DFT results

Task: estimate the r²SCAN result for Mo self-diffusion in bulk bcc Mo (remark: this method missed its lab check).
Answer: migration barrier of the Mo vacancy 1.35 eV and migration barrier of the Mo self-interstitial 0.04 eV